Computed values

| crystal | method | remark | result |
|---|---|---|---|
| germanium-silicon-selenium glass (19 at.% Ge, 23 at.% Si and 58 at.% Se) | r²SCAN with HSE06's shift | a learned potential made the glass; this method failed a lab check: Tauc gap, between like materials | calculated Tauc gap 1.60 eV |
| Zn18In15.5Si8.4O58.1 glass | r²SCAN+rVV10 | a learned potential made the glass | density 5.450 g/cm³; Young's modulus 94.7 GPa; mean coordination of the cations 4.70; mean bond length 2.003 Å; formation energy -1.99 eV/atom |
| Zn15.2Hf9.6In9.2Si6O60.1 glass | r²SCAN | a learned potential made the glass | static dielectric constant 14.6 |
| melt-quenched amorphous AlYSiON (19.6 at.% Al, 10.4 at.% Y, 10 at.% Si, 50.5 at.% O and 9.6 at.% N) | r²SCAN+rVV10 | a learned potential made the glass | density 3.619 g/cm³; Young's modulus 128 GPa; mean coordination of the cations 4.83; mean bond length 1.966 Å; formation energy -3.00 eV/atom |
| Zr23Y18.1O30.6N28.3 glass | r²SCAN+rVV10 | a learned potential made the glass | density 5.358 g/cm³; Young's modulus 129 GPa; mean coordination of the cations 5.76; mean bond length 2.232 Å; formation energy -2.71 eV/atom |
| zirconium-iridium-copper-tantalum glass (36 at.% Zr, 26 at.% Ir, 21 at.% Cu and 17 at.% Ta) | r²SCAN | a learned potential made the glass | density 11.88 g/cm³; mean coordination 12.1; mean bond length 2.924 Å; formation energy -0.396 eV/atom |
| B20.8Si12.4Zn5.4O61.4 glass | r²SCAN | a learned potential made the glass | static dielectric constant 4.79 |
| melt-quenched amorphous HfLaON (30.8 at.% Hf, 5.4 at.% La, 51.6 at.% O and 12.1 at.% N) | r²SCAN+rVV10 | a learned potential made the glass | density 8.943 g/cm³; Young's modulus 130 GPa; mean coordination of the cations 6.18; mean bond length 2.184 Å; formation energy -3.32 eV/atom |
| Si18.2B12.4Al5.8O63.6 glass | r²SCAN+rVV10 | a learned potential made the glass | density 2.163 g/cm³; Young's modulus 54.3 GPa; mean coordination of the cations 3.68; mean bond length 1.571 Å; formation energy -2.84 eV/atom |
| germanium-arsenic-antimony-tellurium glass (24 at.% Ge, 10 at.% As, 8 at.% Sb and 58 at.% Te) | r²SCAN with HSE06's shift | a learned potential made the glass | refractive index at 1550 nm 4.594 |
| Al17.8Zn16.9B8.7O56.6 glass | r²SCAN+rVV10 | a learned potential made the glass | density 3.781 g/cm³; Young's modulus 101 GPa; mean coordination of the cations 4.09; mean bond length 1.802 Å; formation energy -2.51 eV/atom |
| Al18.2Si13.2P4.3O64.3 glass | r²SCAN with HSE06's shift | a learned potential made the glass | calculated Tauc gap 6.25 eV; refractive index at 633 nm 1.562 |
| Hf20.6Ba9.9Si7.4La3.3O34N24.7 glass | r²SCAN+rVV10 | a learned potential made the glass | density 7.093 g/cm³; Young's modulus 93.1 GPa; mean coordination of the cations 5.74; mean bond length 2.320 Å; formation energy -2.63 eV/atom |
| amorphous Si32Al28B20Zn20 oxide | r²SCAN | a learned potential made the glass | static dielectric constant 6.14 |
| Ti20.5Nb11O68.5 glass | r²SCAN+rVV10 | a learned potential made the glass | density 4.165 g/cm³; Young's modulus 99.5 GPa; mean coordination of the cations 5.64; mean bond length 1.950 Å; formation energy -3.11 eV/atom |
| La26.8Mg12.1Si2.9O58.2 glass | r²SCAN+rVV10 | a learned potential made the glass | density 5.467 g/cm³; Young's modulus 80.7 GPa; mean coordination of the cations 5.74; mean bond length 2.327 Å; formation energy -3.41 eV/atom |